| crystal | symmetry | case | functional | result |
|---|---|---|---|---|
| Cd4SSeTe2 | #82 | - | HSE06 | elastic Debye temperature θD 182.3 K |
| O11SrTa4 | #182 | Cr_Ta (site 1 of 2), 1-in-8 replacement | DD-RSH-CAM | calculated width of the largest electronic gap close to EF 2.700 eV; calculated HOMO-LUMO gap 2.700 eV; total spin moment ms of the cell 1 μ_B; largest on-site spin moment 1.533 μ_B |
| (110)-oriented CoSc3Zn2 surface | #123 | 4.5 Å thick film | BEEF-vdW | work function 3.64 eV |
| FeMn3Sc2 | #194 | - | PBEsol+DMFT | maximum long-time d-shell magnetic moment in the paramagnetic phase 0.802 μ_B; largest instantaneous d-shell magnetic moment 2.241 μ_B |
| Ir3Ru | #221 | - | PBEsol | calculated band gap 0.00 eV |
| GdPtSi | - | (110) film, about 7 Å thick, with Ni for the outermost Pt | PBEsol | magnetization M 2.38 μ_B/atom |
| Ba3Ga2Pd2 | #71 | - | PET-OMAD-S (machine-learned potential) | compression modulus 38 GPa |
| AlAu2BaSn | #129 | - | PBEsol | DOS near EF (about ±0.4 eV) 0.486 states/eV per atom |